Calculated properties

1. YSc2In3N6 (space group Pmmm), P substituting for N (next to 2 In and 4 Sc), 1 in 12: HSE06 computed widest band gap in the vicinity of the Fermi level 0.499 eV, computed ε(lowest unoccupied) − ε(highest occupied) 0.499 eV
2. In4AlN3P2 (space group R3m, No. 160): AM05 average DOS within approximately ±0.4 eV of the Fermi level 0.090 states/eV per atom